Simulation summary

| formula | space group | theory | result |
|---|---|---|---|
| Cr₂Co | I4/mmm | r2SCAN | density of states within about 0.4 eV of the Fermi energy 0.810 states/eV per atom |
| digallium pentatelluride | C2/m | r²SCAN+D4 | mean atomic volume 32.4 Å3/atom |